First-principles data

* h-boron nitride, nitrogen on the boron site adjacent to oxygen on the nitrogen site, at the measured lattice, charge 0, spin 1/2, about Cs symmetry, nucleus: N with 2 N at 1.39 Å, part of the defect and with the most spin: PBEsol on HSE06 geometries a_iso(¹⁴N) 24.3 MHz, dipolar hyperfine coupling T of ¹⁴N (A∥ = A_iso + 2T) 35.4 MHz, e²Qq/h (¹⁴N) 4.45 MHz, Voronoi spin population of the atom 0.596 electrons
* OH⁻/N(CH3)4⁺ etching of the Ge-H bond of the GeH(SiH3)2-H cluster (model for SiGe) in water, direct mechanism with no adduct intermediate, 3 additional explicit waters, preformed etchant complex at 1 mol/L: ωB97M-V/C-PCM//B3LYP-D4 (remark: this method missed its lab check) free energy of the pre-reaction complex with respect to the isolated reactants at 25 °C 38.1 kJ/mol, Gibbs free energy of the intermediate (bond cleaved, new group on the central atom) relative to the separated reactants at 25 °C 105.1 kJ/mol, ΔG‡(TS2, H transfer) measured from the separated reactants at 25 °C 103.6 kJ/mol, G_rel of the product complex (25 °C, reference: infinitely separated reactants) 16.2 kJ/mol
* reaction 1/2 [RuF5]2(g) + 5/4 SiH4(g) → Ru(s) + 5/4 SiF4(g) + 5/2 H2(g): RPBE//rev-vdW-DF2 (remark: this method missed its lab check, putting depositions too far uphill) Gibbs reaction energy at 200 °C, all gases at 1 bar each -10.45 eV, Gibbs reaction energy at 300 °C, all gases at 1 bar each -10.66 eV, Gibbs reaction energy at 400 °C, all gases at 1 bar each -10.88 eV
* bare Pt(111), ordered monolayer of the amine C12H27N (R-NH2 → RNH2*, R = dodecyl), 3.75 molecules per nm², 1 per cell: BEEF-vdW on rev-vdW-DF2 geometries (remark: not checked against measurements) ΔE_rxn per molecule (vs uncoated surface + gas, negative if favourable) -1.42 eV, Φ_bare 5.92 eV
* bare Ge(100), with buckled dimers (p(2×2)), N atom (bonded to 3 Si, and to Ge of the surface) of intact adsorbed trisilylamine, coverage 0.78 per nm²: HSE06 ΔSCF on r2SCAN+rVV10 geometries (remark: not checked against measurements; at best metastable, as a reacted form is lower) shift in N 1s core ionisation energy relative to nitrogen attached to 3 Si in SiH3(NSi2H6) gas -0.30 eV
* amorphous In-Ga-Zn oxide (In:Ga:Zn = 3:1:1), O atom (bonded to 2 In and 1 Ga; 3.43 Å from the defect) at interstitial H (charge +1; as a hydroxyl; nearest metals Zn at 2.4 Å, In at 2.6 Å, In at 2.7 Å, In at 2.8 Å and In at 3.4 Å): r²SCAN (remark: such values missed their lab check; a learned potential made the glass) ¹⁷O quadrupole coupling constant (C_Q) 5.24 MHz, η_Q 0.60
* hexagonal germanium oxide, diffusion of interstitial palladium, path: the lowest for long-range travel along one line, charge 0: r²SCAN (remark: a rival form or path lies close; not checked against measurements) migration volume (positive if pressure raises the barrier) 1.3 Å³, strain derivative of the migration barrier for biaxial strain in the (001) plane (tensile positive) -14 meV/%, minimum strain derivative of the migration barrier over orientations, uniaxial stress along [100] (tensile strain positive) -40 meV/%, maximum strain derivative of the migration barrier over orientations, uniaxial stress along [100] (tensile strain positive) 13 meV/%
* amorphous Ga-Zn oxide (Ga:Zn = 1:2), O vacancy holding one H (charge 0; as H on metal; the missing O was bonded to 1 Ga and 3 Zn; nearest metals Ga at 2.0 Å, Zn at 2.0 Å, Zn at 2.5 Å, Zn at 2.5 Å and Zn at 2.8 Å): r²SCAN (remark: not checked against measurements; a learned potential made the glass; this form is never the stable one in HSE06) square root of the second central moment of the full EPR spectrum due to In, Ga and H hyperfine interactions 1.8 mT, rms EPR linewidth ΔB_rms (whole pattern, In, Ga and H hyperfine structure, top-contributing nucleus left out) 0.9 mT, participation ratio P of the spin distribution (~160-atom cell, whole cell = 1) 0.041